Computed values

When rock-salt NaCl (Fm-3m, No. 225) (-1.5% [111] uniaxial strain) is calculated with GW (G0W0 from PBE), the theoretical VBM–CBM gap is 8.09 eV. Experimentally, unstrained NaCl (rock-salt, Fm-3m) has a band gap of 8.5 eV (approximate). We ran HSE06@PBE on In2AlPAs2 (Imm2, No. 44) (under +3% shear between [010] and [001]) and found that its theoretical VBM–CBM gap is 1.23 eV.